Simulation summary

With RPBE//rev-vdW-DF2, we obtain for MoOCl3 on Si-precovered Mo(110) (10.7 Si/nm²) (1.12 nm² cell) (remark: the same calculation in rev-vdW-DF2 missed its lab check on clean surfaces; the surface itself rearranges; an adsorbed state may be short-lived; it may split as it lands) a coverage-induced change in adsorption energy from the clean surface (positive if weaker) of 2.53 eV.
With DD-PBE0 on HSE06 geometries, we obtain for a defect pair of a substitutional scandium impurity at the aluminum site and a substitutional titanium impurity at the aluminum site in AlN (charge -1, spin 1, about Cs symmetry, nucleus: Al with 4 N at 1.84 to 1.90 Å, 3.16 Å from the atom with the most spin, mean of 2 alike) an e²qQ/h of ²⁷Al of -3.57 MHz and an integrated spin magnetization in the atom's Voronoi volume of 0.006 electrons.
Calculations on a defect pair of a substitutional boron impurity at the silicon site and an oxygen interstitial in zincblende Si0.5Ge0.5 (an ordered alloy, charge -1, C1 but nearly Cs symmetry) with HSE06 at r²SCAN's lattice (remark: the structure may be metastable in r2SCAN) yield a bond length r(O–Si) at the defect centre (64-site cell, one-point Brillouin-zone sampling) of 1.597 Å and an average B–Ge bond length (4 bonds of the defect B, 64-site supercell, single k-point) of 2.133 Å.
Calculations on Al on Hf's site next to Ta on Hf's site in HfO2 [Pca21] (in its lowest form at each charge) with DD-r²SCAN (remark: not checked against measurements) yield a relaxation volume ΔV_rel of the 0 charge state of -6.5 Å^3, a strain derivative of the formation energy in charge state 0 under tensile biaxial strain in the (001) plane of 111 meV/% and a strain derivative of the defect formation energy under uniaxial tension along [100], charge state 0 of -11 meV/%.